DFT results

Crystal & Space group & System & Method & Remark & Result \\
\hline
GaN(0001) with a 3/4 ratio of F to top-layer Ga, after replacement of 3.8 N per nm² with 3 F per N & - & 1.05 nm² cell & r2SCAN+rVV10 & a rebuilt layer, which a real surface needn't reach; from a provisional projection; the polar slab has an unscreened field & mean ICOHP of the intact back bonds to F, N before the modification (surface Ga bonded to 1 F of the added atoms) -5.13 eV; mean ICOHP of the intact back bonds to F, N after the modification (surface Ga bonded to 1 F of the added atoms) -5.52 eV \\
tantalum disilicide (TaSi$_{2}$) & P6$_{2}$22, no. 180 & isolated [0001] wire in vacuum, 0.47 nm in diameter,, 8 atoms per repeat, as Ta3Si5 & PBEsol on rescaled r2SCAN geometries & - & density of states at the Fermi level 0.847 states/(eV atom) \\
second transition state in the aqueous cleavage of the Si-C bond of SiF3-C(SiH3)3 (a cluster model of SiC or SiCO) by HF2⁻ & - & 3 further explicit waters, etchant at 1 mol/L, associative path; at this point: Si-F forms and H transfer & ωB97M-V/SMD//B3LYP-D4 & - & Si-C Wiberg bond order (bond to the leaving group) 0.66; intrinsic atomic orbital charge on the central Si 1.91 e; intrinsic atomic orbital charge on the leaving C -1.44 e; Si-F Wiberg bond order (forming bond) 0.19 \\
hydroxylated hexagonal La$_{2}$O$_{3}$(0001) surface at a coverage of 10.0 OH nm⁻² & - & surface O atom (bonded to H and La, and to Hf of the adsorbate; donating an H bond to O; 0.2 Å above the adsorbate-free surface's top heavy atom) beside the adsorbed product of the step O-Hf(C5H5)(NMe2)2* + H2O → O-Hf(C5H5)(NMe2)(OH)* + HNMe2 (earlier: HfCp(NMe2)3 binds at O-H and loses NMe2 as HNMe2), coverage 0.83 per nm² & r2SCAN ΔSCF on r2SCAN+rVV10 geometries & its lab check passed, but had no case like this; one of several forms of this termination; the surface is metastable, as it has a lower form; the substrate's O line converged slowly; the product may have lower forms & initial-state part of the O 1s shift (relative to the substrate's own line) 1.24 eV \\
(In, H) co-doped anatase TiO$_{2}$ (1 In_Ti + 1 H_i in 16 f.u.) & - & lowest arrangement found, stress-free, space group Pm, the ideal anatase cell's axes a ≤ b & PBEsol on r2SCAN+rVV10 geometries & not checked against measurements & mean Born effective charge of Ti along a 6.50 e; mean Born effective charge of Ti along b 6.16 e; mean Born effective charge of Ti along c 5.61 e; mean Born effective charge of In along a 3.93 e; mean Born effective charge of In along b 4.01 e; mean Born effective charge of In along c 3.69 e \\
decomposition of surface-bound MoF$_{6}$ to surface-bound MoF$_{5}$ and F on Si-terminated Mo$_{3}$Si(110) bearing an F precoverage of 14.8 per nm² & - & 1.35 nm² cell & RPBE//rev-vdW-DF2 & the layer has a lower arrangement that the search missed; the saddle has no imaginary mode on a rigid slab; the surface itself rearranges; the layer rearranges into a higher form than its reference, and a lower one may exist; may include a further rebuilding of the surface; any barrier to entering the layer is left out & energy of the transition state relative to the gas-phase reactant 1.14 eV \\
bare TiN(100) & - & ordered monolayer of the phosphonic acid C18H39O3P (R-PO(OH)2 → RPO3H* + ½ H2, R = octadecyl), 4.48 molecules per nm², 2 per cell & optB88-vdW on rev-vdW-DF2 geometries & not checked against measurements & reaction energy per molecule (from the uncoated surface and the gas, negative if favourable) -5.39 eV \\
germanium-I & - & Pt substitutional (Pt$_{Ge}$), at the measured lattice, charge -1, spin 1/2, about Cs symmetry, nucleus: Pt with 4 Ge at 2.37 to 2.39 Å, part of the defect and with the most spin & PBEsol on HSE06 geometries & transition-metal guests' couplings missed their lab check; not a gapped ground state in this method; sensitive to the k-mesh; rough, as it's sensitive to the k-mesh; the orbital term is left out, and may be large & axial ¹⁹⁵Pt hyperfine coupling b (A∥ = a + 2b) 80.2 MHz \\
amorphous indium gallium oxide with an atomic In:Ga ratio of 1:2 & - & O atom (bonded to 1 In and 2 Ga; 3.08 Å from the defect) at an O vacancy holding one H (charge +1; as H on metal; the missing O was bonded to 2 In and 2 Ga; nearest metals Ga at 1.9 Å, In at 2.1 Å, In at 2.3 Å, Ga at 2.5 Å and Ga at 3.7 Å) & HSE06 on r2SCAN geometries & such values missed their lab check; a learned potential made the glass; the structure isn't a minimum in HSE06 & quadrupole coupling C_Q of ¹⁷O 3.99 MHz \\
bare Si(100), with buckled dimers (p(2×2)) & - & Mo atom (in ClMoO2; bonded to 2 O and Cl, and to Si of the surface) of reacted MoO2Cl2 (split into ClMoO2 (on Si) and Cl (on Si)), coverage 0.85 per nm² & r2SCAN+rVV10 & other products may be lower & shortest bond length Mo-O 1.91 Å; longest bond length Mo-O 1.92 Å; bond length Mo-Cl 2.25 Å; bond length Mo-Si (to the surface) 2.46 Å; height above the adsorbate-free surface's top heavy atom 1.7 Å \\
a-Si$_{4}$O$_{5}$N$_{2}$ & - & reaction Si-O + HCl → Si-Cl + H-O of one molecule with one Si-O bond, at one 1.64 Å bond picked as typical, with the attacked Si bonded to 3 O and 1 N, and the leaving O to 2 Si at an angle of 117° to the bond & rev-vdW-DF2 on r2SCAN+rVV10 geometries & barely checked against measurements; a learned potential made the glass; probably about 0.2 eV too low, to judge by coupled cluster on molecules & transition-state energy (relative to the free gas and the empty glass) 1.83 eV; activation barrier (from the molecule's lowest state beside the bond) 0.84 eV \\
HfSSe(S-Hf-Se)/HfS$_{2}$, halfway between AbC AcB and AbC BaC, HfSSe on top and its atoms listed from the bottom & - & sites lettered from the bottom, anions in capitals, strained to a common lattice & r2SCAN+rVV10 & not checked against measurements & energy relative to AbC AcB stacking 11.55 meV per unit cell; interlayer spacing between the facing atomic planes 3.174 Å; electrostatic potential step (vacuum above minus below) -34.0 mV \\